Calculated properties

Q: What does rev-vdW-DF2//r2SCAN+rVV10 give for the removal of one surface atom as GaCl3(g) on GaN(0001), with OH on three in four of the top Ga atoms and H2O on the rest, after adsorbing 7.6 HCl per nm² (1.05 nm² cell) (remark: not checked against measurements; a rebuilt layer, which a real surface needn't reach; an upper bound; the polar slab has an unscreened field; the starting surface has a lower form)?
A: The removal energy of the most easily removed site found, with surface species providing any ligands is 3.07 eV.